r²SCAN+rVV10 run on bare Si(100), with buckled dimers (p(2×2)), surface Si atom (bonded to 3 Si, and to N of the adsorbate; 0.5 Å below the adsorbate-free surface's top heavy atom) beside intact adsorbed MeNH2, coverage 0.85 per nm² finished: minimum Si–Si bond length = 2.36 angstrom, Si-Si bond length (max) = 2.40 angstrom, Si–N(ads) bond length = 1.93 angstrom